DFT results

| Formula | Space group | Method | E_form [eV per atom] |
|---|---|---|---|
| Ca2SnSe3 | Imm2 | r2SCAN | -1.66 |
| Li3Mg2TaO6 | C2/m | r2SCAN | -2.78 |
| Ac3SbSe3 | Pnma | r²SCAN+rVV10 | -2.01 |
| trirutile Li2TiF6 | - | r2SCAN | -3.51 |
| LaPt3S4 | C2/m | r²SCAN+rVV10 | -0.79 |
| ZrNF | Pmmn | r2SCAN | -2.76 |
| CaIn2Se4 | I-4 | HSE06+D3 | -1.03 |
| La2Pt2O7 | Fd-3m | LDA | -2.25 |